Calculated properties

| Compound | Space group | Functional | Real part of the dielectric constant at a wavelength of 633 nm | Optical dielectric constant (imaginary part, 633 nm) |
|---|---|---|---|---|
| Hf3MnRh2 | P4/mmm | r2SCAN | 4.4 | 17 |
| Ba4Pd | I4/mmm | r2SCAN+rVV10 | -5.5 | 9.4 |
| CaBiO3 | Pnma | r2SCAN | 4.2 | 2.9 |
| TiNbNi2 | P4/mmm | r2SCAN | -2.5 | 14 |
| SrPdAl11 | C2/m | r2SCAN | -25 | 30 |
| SrPtGe2Si | I4mm | r2SCAN | -2.5 | 14 |
| ordered LaMg0.75Zn0.25 | P4/mmm | r2SCAN | -6.7 | 19 |
| CeNi2Ge2 | I4/mmm | r2SCAN | -2.9 | 12 |
| TiSnS4 | C2/m | r2SCAN+rVV10 | 10 | 8.0 |
| VNi9Al2 | P4/mmm | r2SCAN | -11 | 34 |
| Mg3Zn2Ga | P4/mmm | r2SCAN | -24 | 6.7 |
| Sc3MgZn8 | P3m1 | r2SCAN | -9.6 | 20 |
| Sc4Pd5Cu | P4/mmm | r2SCAN | -3.4 | 9.3 |
| Nb3Zn | Pm-3m | r2SCAN | 5.6 | 26 |
| BaAu | Fm-3m | r2SCAN | -14 | 7.7 |
| Mo2Ir3B5 | Imm2 | r2SCAN | 4.2 | 24 |
| Mg2ZnIn2 | Amm2 | r2SCAN | -27 | 24 |
| La2Pd4Zn3Al | P-4m2 | r2SCAN | -6.4 | 13 |
| Nb2Cr3Al | R-3m | r2SCAN | 0.91 | 33 |
| Ca2PtZn4Ge3 | P-4m2 | r2SCAN | 9.1 | 19 |
| Ba6Au5Sn | Immm | r2SCAN | -3.3 | 6.8 |
| Ba2MgAg4Sn3 | P-4m2 | r2SCAN | -4.7 | 13 |
| CaCu4Si3 | P4/mmm | r2SCAN | -8.5 | 6.7 |
| Zr4InC2S | P-6m2 | r2SCAN | 1.5 | 16 |
| CeNi3 | P6_3/mmc | r2SCAN | -4.4 | 31 |
| CaIr5Zn7 | Imm2 | r2SCAN | -2.8 | 20 |
| Ta2Pd3Pt2 | C2/m | r2SCAN | 13 | 25 |
| Ca2PdSi2 | C2/m | r2SCAN | 4.8 | 11 |
| Cr5MnSi2 | P-4m2 | r2SCAN | 2.3 | 34 |
| La2PdSn4 | Amm2 | r2SCAN | -1.1 | 21 |
| LaCo2Al2B | P4/mmm | r2SCAN | 5.7 | 13 |
| Hf2TiNiIr2Al3 | Amm2 | r2SCAN | 2.8 | 25 |